Sc₂GeS [P6₃/mmc, no. 194]
functional: MACE-MPA-0 (machine-learned potential)
lowest optical phonon at the zone centre (negative if imaginary): 72.46 cm⁻¹

Rb2PdBr4 [I4/mmm]
functional: DFT (PBEsol)
lowest optical phonon at the zone centre (negative if imaginary): 29.77 cm⁻¹
mean electronic relative permittivity: 3.086
long-wavelength refractive index (mean over directions): 1.757

Pt₂RhAl [P4/mmm, no. 123]
functional: MACE-MPA-0 (machine-learned potential)
lowest optical phonon at the zone centre (negative if imaginary): 88.82 cm⁻¹

NbW₃CN₃ [Amm2, no. 38]
functional: MACE-MPA-0 (machine-learned potential)
lowest optical phonon at the zone centre (negative if imaginary): 104.8 cm⁻¹

VFe4Pd [F-43m]
functional: DFT (PBEsol)
remark: doubtful
lowest optical phonon at the zone centre (negative if imaginary): 142.1 cm⁻¹

delafossite LaCuO₂
functional: DFT (PBEsol)
lowest optical phonon at the zone centre (negative if imaginary): 112.8 cm⁻¹

ScGa2 [P6/mmm]
functional: r2SCAN meta-GGA
lowest optical phonon at the zone centre (negative if imaginary): 45.00 cm⁻¹

In₂PbBi₂ [C2/m, no. 12]
functional: DFT (PBEsol)
lowest optical phonon at the zone centre (negative if imaginary): 19.32 cm⁻¹

Mg₃Cd₄S₅Se₂ [R3m, no. 160]
functional: DFT (PBEsol)
lowest optical phonon at the zone centre (negative if imaginary): 23.27 cm⁻¹

Cu₂HfAs₂ [P-3m1, no. 164]
functional: SG4
lowest optical phonon at the zone centre (negative if imaginary): 90.39 cm⁻¹

La₂CoGaSb [P4/mmm, no. 123]
functional: DFT (PBEsol)
lowest optical phonon at the zone centre (negative if imaginary): 57.04 cm⁻¹

BaRuAs [P4/nmm, no. 129]
functional: HSE06 hybrid DFT
lowest optical phonon at the zone centre (negative if imaginary): 63.17 cm⁻¹

scheelite LuNbO4 [I41/a], +0.5% biaxial strain in the (001) plane
functional: DFT (PBEsol)
lowest optical phonon at the zone centre (negative if imaginary): 102.2 cm⁻¹
mean electronic relative permittivity: 5.029
long-wavelength refractive index (mean over directions): 2.243
birefringence (extraordinary less ordinary index): -0.084

iridium dinitride [Pnnm, no. 58]
functional: SevenNet-l3i5 (machine-learned potential)
lowest optical phonon at the zone centre (negative if imaginary): 111.2 cm⁻¹

VIr [Pmma, no. 51]
functional: r2SCAN meta-GGA
lowest optical phonon at the zone centre (negative if imaginary): 58.81 cm⁻¹

CaFe₂Si₂ [I4/mmm, no. 139], uniaxial [100] strain of +1%
functional: HSE06 hybrid DFT
remark: doubtful
lowest optical phonon at the zone centre (negative if imaginary): 142.8 cm⁻¹

ScInAlN₃ [P3m1, no. 156]
functional: PET-OMAD-S (machine-learned potential)
lowest optical phonon at the zone centre (negative if imaginary): 132.8 cm⁻¹
mean lattice thermal conductivity at 300 K: 8.776 W/(m K)
lattice thermal conductivity across the c axis at 300 K: 9.012 W/(m K)
lattice thermal conductivity along the c axis at 300 K: 8.305 W/(m K)
mean lattice thermal conductivity at 300 K with a single isotope of each element: 8.783 W/(m K)

CsKSe [P4/nmm, no. 129]
functional: PET-OMAD-S (machine-learned potential)
lowest optical phonon at the zone centre (negative if imaginary): 40.54 cm⁻¹

LuScAu2O6 [P2/m]
functional: r2SCAN meta-GGA
remark: doubtful
lowest optical phonon at the zone centre (negative if imaginary): 54.44 cm⁻¹

Sn₅C [P3m1, no. 156]
functional: r2SCAN meta-GGA
lowest optical phonon at the zone centre (negative if imaginary): 32.18 cm⁻¹

NiAuSn [I4/mmm], +1.5% uniaxial strain along [100]
functional: DFT (PBEsol)
lowest optical phonon at the zone centre (negative if imaginary): 55.65 cm⁻¹

CsSiS₃ [P-1, no. 2]
functional: PET-OMat-S+D3(BJ) (machine-learned potential)
lowest optical phonon at the zone centre (negative if imaginary): 54.85 cm⁻¹

Ag₄CuIn [P3m1, no. 156]
functional: DFT (PBEsol)
lowest optical phonon at the zone centre (negative if imaginary): 41.54 cm⁻¹

Mg₂YSi₂ [P4/mmm, no. 123], (001) in-plane biaxial strain of +1.6%
functional: PET-OMAD-S (machine-learned potential)
lowest optical phonon at the zone centre (negative if imaginary): 133.2 cm⁻¹